Computed values

PBEsol on HSE06 geometries gives a pair made of a Hf-for-Al substitution and the H interstitial in w-AlN (charge -1, spin 1/2, about C1 symmetry, nucleus: Al with 4 N at 1.88 to 1.90 Å, 3.2 Å from the atom with the most spin) (remark: the isotropic part lacks core polarization) a ²⁷Al isotropic hyperfine coupling constant of 34.8 MHz and an axial part b of the aluminum-27 hyperfine interaction (A∥ = A_iso + 2b) of 0.94 MHz.